Computed values

At the DFT (PBE) level, SnO₂ (tin(IV) oxide) [P6₂22, no. 180] (pressure: 6 GPa) (remark: doubtful) shows a lattice parameter c of 7.238 Å. According to PET-OMat-S (machine-learned potential), HfWCoSi₂ [I-4m2, no. 119] ((001)-plane biaxial strain: +1.5%) has a volume of 15.3 Å^3/atom. At the PBE+U level, Ag₄Cu₃FeF₁₂ [P-1, no. 2] shows a volume of 13.4 Å^3/atom. At the DFT (PBEsol) level, Y₂AlN₃ [Immm, no. 71] shows a B_0 of 180 GPa.